compound; space group; case; theory; cleavage energy Ecl [J/m2]
2H-LaBr2; P63/mmc; sheet, 1 layer; PBE+D3(BJ); 0.2
Bi1 Sb1 Te3; C2/m, No. 12; nanosheet, 1 layer; PBE+D3(BJ); 0.5